DFT results

We ran HISS on the (10-10) facet of hexagonal RbNiBr3 (P63/mmc) (18.8 Å film) (remark: not the ground state) and found that its ionization potential is 6.7 eV.
When Sb incorporated on the Se sublattice (site 4 of 4) in trigonal Zr3S2Se4 (P3m1) (1 in 16) is calculated with r²SCAN+D3(BJ) (remark: doubtful: the moment doesn't fit the electron count, so bands are partly filled on this k-mesh), the net spin moment of the cell is 0.556 μB and the largest spin moment on one atom is 0.201 μB.
We ran DFT-HSE06 on In substituting for Sn in Pd5Sn2 (C2/c) (1 in 8) and found that its density of states within about 0.4 eV of the Fermi level is 0.281 states/eV per atom.
We ran r²SCAN+rVV10 on CrCo4Ga3 (P4/mmm) and found that its density of states within about 0.4 eV of the Fermi level is 0.470 states/eV per atom, its spin polarisation near the Fermi level is 45.66 % and its largest spin moment on one atom is 1.772 μB.
We ran vdW-DF3-opt2 on the (10-11) facet of hexagonal Ca5Pb3 (P63/mcm) (13.0 Å film) (remark: doubtful: it includes the strain energy of another functional's geometry) and found that its surface energy is 0.7 J/m².
We ran DFT-r2SCAN on a neutral Hf-on-Fe antisite defect in rhombohedral Hf2Mn3Fe (R-3m) (24-atom cell) and found that its spin polarisation near the Fermi level is 16.59 %, its net spin moment of the cell is 19.36 μB and its largest spin moment on one atom is 2.113 μB.
We ran DFT-HSE06 on a neutral vanadium vacancy (site 1 of 2) in monoclinic TaNb5V2C4 (Pm) (24-atom cell, from the pure elements) (remark: doubtful: it includes the strain energy of another functional's geometry) and found that its formation energy is 4.9 eV.
When orthorhombic Ag2SiTe3 (Imm2) is calculated with DFT (LDA), the formation energy is 0.0 eV per atom.
We ran r²SCAN+SOC on trigonal HfNb7C6Si2 (P3m1) and found that its density of states within about 0.4 eV of the Fermi level is 0.390 states/eV per atom.
We ran DFT-r2SCAN on the (110) facet of orthorhombic FeCoNi4 (Pmm2) (8.0 Å film) and found that its mean distance to the nearest neighbour is 2.426 Å, its distance between the film's outermost nuclei is 6.144 Å and its shortest distance between two atoms is 2.397 Å.
We ran mTASK on Cr substituting for Zr in cubic BaZrO3 (Pm-3m) (25% Cr) and found that its net spin moment of the cell is 2 μB and its largest spin moment on one atom is 2.496 μB.
When Se incorporated on the P sublattice (site 2 of 2) in trigonal Al2NP (P3m1) (1 in 8) is calculated with DFT-r2SCAN (remark: doubtful), the net spin moment of the cell is 0.332 μB and the largest spin moment on one atom is 0.019 μB.
We ran DFT-r2SCAN on a neutral Ti vacancy (site 1 of 2) in orthorhombic Ti3NbRu3Co (Amm2) (32-atom cell) and found that its density of states within about 0.4 eV of the Fermi level is 0.450 states/eV per atom, its spin polarisation near the Fermi level is 36.31 %, its net spin moment of the cell is 4.409 μB and its largest spin moment on one atom is 1.568 μB.
We ran MVS on a (100) film of BaMgAu2Zn (about 9 Å thick) and found that its density of states within about 0.2 eV of the Fermi level is 0.534 states/eV per atom.
When Ga7N3Sb4 (R3) is calculated with PET-OMAD-S (machine-learned potential), the shear modulus (Hill average) is 41.95 GPa, the Young's modulus (Hill average) is 107.6 GPa, the elastic constant C11 is 149.7 GPa, the elastic constant C12 is 46.61 GPa, the elastic constant C13 is 47.79 GPa and the elastic constant C33 is 160.4 GPa.
When the (010) facet of orthorhombic CsRbTlSb (Imm2) (12.4 Å film) is calculated with TM (remark: doubtful: it includes the strain energy of another functional's geometry), the surface energy is 0.3 J/m².
When a neutral Mn-on-Cr antisite in CrMn2InN (Cmmm) (30-atom cell) is calculated with PBEsol+DMFT, the largest lasting moment of a d shell in the paramagnet is 2.051 μB and the largest instantaneous moment of a d shell is 2.714 μB.
We ran MS1 on the (100) facet of tetragonal CaCo2Sn2 (I4/mmm) (4.2 Å film) and found that its density of states within about 0.2 eV of the Fermi level is 0.764 states/eV per atom, its spin polarisation near the Fermi level is -11.52 % and its largest spin moment on one atom is 1.779 μB.
We ran DFT-PBEsol on Bi incorporated on the Sn sublattice in hexagonal Y10In3Sn3 (P-62m) (1 in 6) and found that its density of states within about 0.4 eV of the Fermi level is 0.917 states/eV per atom.
When tetragonal Nb2Co2SiGe (P-4m2) is calculated with DFT-PBEsol, the mean electron effective mass is 0.23 electron masses.
We ran DFT-r2SCAN on a neutral Ar interstitial defect in monoclinic SrZnB2O5 (C2) (27-atom cell) and found that its computed widest gap near the Fermi level is 4.272 eV and its computed gap between filled and empty levels is 4.272 eV.
When the (001) facet of tetragonal Ti2Sn (I4/mmm) (9.0 Å film) is calculated with DFT-HSE06, the work function is 3.7 eV.
We ran DFT-HSE06 on Lu incorporated on the Sc sublattice (next to 6 C) in rhombohedral ScAl2CNO (R-3m) (1 in 6) (remark: doubtful: it includes the strain energy of another functional's geometry) and found that its substitution energy is 0.6 eV.
When orthorhombic CuHgSI (Pna21) is calculated with DFT (LDA), the computed smallest direct gap is 0.513 eV.